| compound | symmetry | theory | result |
|---|---|---|---|
| C<sub>4</sub>H<sub>4</sub>CdN<sub>6</sub>S<sub>4</sub> | C2/c, No. 15 | r²SCAN+rVV10 | nearest-neighbour N–H distance 1.01 angstrom; nearest-neighbour C–N distance 1.31 angstrom; nearest-neighbour C–S distance 1.73 angstrom; nearest-neighbour Cd–N distance 2.30 angstrom |
| SrBiAuSe<sub>3</sub> | P2<sub>1</sub>/m, No. 11 | r²SCAN+rVV10 | unscreened plasma energy of the conduction electrons 1.52 eV; lowest unscreened intraband plasma energy over electric-field directions 0.13 eV; energy of the lowest plasmon mode 14.99 eV; absorptance averaged over the solar spectrum in the opaque limit 66 %; T<sub>lum</sub> (film thickness 10 nm) 45 %; hyperbolic spectral bandwidth Δ(ħω) 0.00 eV |